When a (11-20)-oriented surface of hexagonal Au2Sb in P6_3/mmc, #194 (10.4 Å film) is calculated with r2SCAN+SOC (remark: doubtful), the density of states within about 0.2 eV of the Fermi level is 0.513 states/eV per atom.

When a (100)-oriented surface of tetragonal Au2RhY in I4/mmm, #139 (6.0 Å film) is calculated with PET-OMat-S (machine-learned potential), the surface energy is 1.5 J/m2.

When rhombohedral Mg7PSc7Se13 in R3, #146 is calculated with DFT (LDA), the density of states within about 0.4 eV of the Fermi level is 0.517 states/eV per atom.

When a (100)-oriented surface of tetragonal FeIrSi2Y in I-4m2, #119 (4.0 Å film) is calculated with DFT-PBEsol, the work function is 4.2 eV.

We ran DFT-PBEsol on a neutral Hf-on-Fe antisite in tetragonal Fe4Ge2Hf in P4_2/mnm, #136 (28-atom cell) (remark: doubtful) and found that its density of states within about 0.4 eV of the Fermi level is 0.888 states/eV per atom, its spin polarisation near the Fermi level is -1.12 %, its net spin moment of the cell is 11.88 μB and its largest spin moment on one atom is 1.151 μB.

We ran DFT-r2SCAN on Ni6Ag2SnPb11 in Pm and found that its density of states within about 0.4 eV of the Fermi level is 0.480 states/eV per atom.

We ran DFT-HSE06 on Rb2AsOF5 in I4mm and found that its lattice constant a is 5.967 Å, its lattice constant c is 9.178 Å, its density is 3.627 g/cm³, its mean distance to the nearest neighbour is 2.045 Å and its mean distance from Rb to its 12 nearest neighbours is 3.101 Å.

When a (001)-oriented surface of tetragonal Sb4Ta5 in I4/m, #87 (7.0 Å film) is calculated with DFT-PBEsol, the surface energy is 2.0 J/m2.

When a neutral interstitial H atom in rhombohedral MgSc3Se8Y3 in R-3m, #166 (30-atom cell) is calculated with HSEsol, the density of states within about 0.4 eV of the Fermi level is 0.246 states/eV per atom.

When a freestanding sheet of rhombohedral Bi2InTe4 in R-3m, #166 (2 layers) is calculated with r2SCAN+D3(BJ), the cleavage energy is 0.3 J/m2.

We ran mBEEF on a neutral Ti vacancy (site 3 of 3) in LiTi3O6 in R3 (40-atom cell) and found that its net spin moment of the cell is 0.001 μB and its largest spin moment on one atom is 0.000 μB.

We ran r2SCAN+D3(BJ)-ATM on Y2Sc4Ge3O2 in I4/mmm (remark: doubtful: it includes the strain energy of another functional's geometry) and found that its formation energy is -1.9 eV/atom.

When tetragonal Cu4O4S3SeY4 in I4mm, #107 is calculated with DFT-PBEsol, the electron effective mass is 0.30 m_e.

When cubic Cr12Ir3Rh in Fm-3, #202 is calculated with DFT-r2SCAN (remark: doubtful: a missing or small moment may come from starting with too little spin, or none), the formation energy is 0.2 eV/atom.

When a (001) film of MoIr2 (about 11 Å thick ({0001} on the underlying hexagonal axes)) is calculated with DFT-PBEsol, the lattice constant a is 2.747 Å, the lattice constant b is 14.32 Å, the mean distance to the nearest neighbour is 2.643 Å and the height between the outermost atoms is 8.682 Å.

We ran DFT-PBEsol on a Ba-on-La substitution in tetragonal La2MgSi2 in P4/mbm, #127 (1 in 12) and found that its lattice constant a is 7.452 Å, its lattice constant c is 4.475 Å, its mean distance from the doped site to its 15 nearest neighbours is 3.547 Å and its change in volume per atom is 1.432 %.